Simulation summary

| formula | space group | method | result |
|---|---|---|---|
| Pd$_{3}$Bi | P6$_{3}$/mmc | DFT (r2SCAN) | energy width ΔE of the hyperbolic window 0.00 eV; mean imaginary dielectric constant ε₂ due to interband transitions at wavelengths of 800 to 2500 nm 39 |
| Sr$_{2}$AgBi | Fm$\bar{3}$m | r2SCAN + SOC | SOC-corrected r2SCAN band gap 0.00 eV |
| PtCu | P$\bar{6}$m2 | DFT (r2SCAN) | mean Pt Bader volume 16.4 Å³; mean Cu Bader volume 11.0 Å³ |
| Ba2PbB2S6 | C2/m | r2SCAN+rVV10 | S 3p electron count per atom (filled states) 4.8; S 3p-band center vs. VBM (occupied states) -2.51 eV |
| K3CeAc2Se6 | C2/m | r2SCAN+rVV10 | energy separation to the next valence band of the same spin 1.55 eV; magnitude of the VBM offset between spin channels 1.52 eV |
| Ti$_{3}$Ru$_{2}$Pd | P4/mmm | DFT (r2SCAN) | CIE L* 77; CIE 1976 a* coordinate 0.00; CIE b* -1; chroma C* 1 |
| NaTi$_{8}$O$_{13}$ | P1 | r2SCAN+U | mean Na Bader volume 10.0 Å³; mean Ti Bader volume 8.1 Å³; mean O Bader volume 13.9 Å³ |
| Yb$_{2}$Cu(BO$_{3}$)$_{2}$ | C2/m | DFT (r2SCAN) | resistivity–mean free path product along the worst axis 166 ×10⁻¹⁶ Ω m²; degree of spin polarization of the current -100 % |